First-principles data

At the PBEsol0 level, ordered Cd0.5Zn0.5O (space group P3m1, trigonal) shows a theoretical E_g of 2.07 eV.

At the PBE0@PBE level, Si2COS (space group Cc) shows a theoretical E_g of 4.49 eV.

According to LDA, ordered Mg0.4Cd0.2Zn0.4O (space group R3m, rhombohedral) has a theoretical E_g of 0.53 eV.

At the HSE06@PBE level, ordered Mg0.5Cd0.25Hg0.25Te (space group Cm, monoclinic) ((010) in-plane biaxial strain of +1%) shows a theoretical E_g of 1.52 eV.